Ga1 N1, complex of an As-on-N substitution and a Zn-on-Ga substitution, charge 0, spin 1/2, about Cs symmetry, nucleus: Ga with 4 N at 1.93 to 1.97 Å, 3.24 Å from the atom with the most spin by PBEsol on HSE06 geometries (remark: the isotropic part lacks core polarization) => Fermi contact term for ⁶⁹Ga -9.57 MHz, anisotropic part (A∥ − a_iso)/2 of the ⁶⁹Ga hyperfine interaction 0.86 MHz
beta-Ga2O3 (C2/m), Ag on Ga's site, charge 0, spin 1, on the Ga site with 6 O at a mean 2.00 Å, about Cs symmetry, nucleus: Ga with 4 O at 1.83 to 1.86 Å, 3.36 Å from the atom with the most spin, mean of 2 alike by HSE06 (remark: the isotropic part lacks core polarization) => Fermi contact term for ⁶⁹Ga -10.5 MHz, anisotropic part (A∥ − a_iso)/2 of the ⁶⁹Ga hyperfine interaction 1.05 MHz
zinc-blende GaAs (F-43m), Ga on As's site next to Ga on As's site, charge 0, spin 1, about Cs symmetry, nucleus: Ga with 4 Ga at 2.40 to 2.57 Å, part of the defect and with the most spin, mean of 2 alike by HSE06 (remark: the ground state is unsure; the isotropic part lacks core polarization) => Fermi contact term for ⁶⁹Ga -46.0 MHz, anisotropic part (A∥ − a_iso)/2 of the ⁶⁹Ga hyperfine interaction 40.3 MHz
Ga1 P1, complex of a N-on-P substitution and a Si-on-Ga substitution, charge 0, spin 1/2, about Cs symmetry, nucleus: Ga with 4 P at 2.35 to 2.42 Å, 4.08 Å from the atom with the most spin by DD-PBE0 on HSE06 geometries (remark: probably depends on the cell's size; rough, as it's sensitive to the k-mesh; the isotropic part lacks core polarization) => Fermi contact term for ⁶⁹Ga 76.7 MHz, anisotropic part (A∥ − a_iso)/2 of the ⁶⁹Ga hyperfine interaction 2.57 MHz
monoclinic ZrO2, complex of a Cl-on-O substitution and a Ga-on-Zr substitution, charge +1, spin 1/2, on the O site with 3 Zr at a mean 2.09 Å, about C1 symmetry, nucleus: Ga with 4 O at 1.89 to 2.07 Å and 1 Cl at 2.34 Å, part of the defect, 2.57 Å from the atom with the most spin by PBEsol on HSE06 geometries (remark: this charge is never the stable one; the isotropic part lacks core polarization) => Fermi contact term for ⁶⁹Ga -16.6 MHz, anisotropic part (A∥ − a_iso)/2 of the ⁶⁹Ga hyperfine interaction 0.86 MHz
MgO (Fm-3m), Ga on Mg's site next to a vacancy of Mg, charge +2, spin 3/2, about C2v symmetry, nucleus: Ga with 6 O at 1.97 to 2.10 Å, part of the defect, 3.58 Å from the atom with the most spin by DD-PBE0 on HSE06 geometries (remark: the isotropic part lacks core polarization) => Fermi contact term for ⁶⁹Ga -1.10 MHz, anisotropic part (A∥ − a_iso)/2 of the ⁶⁹Ga hyperfine interaction 0.18 MHz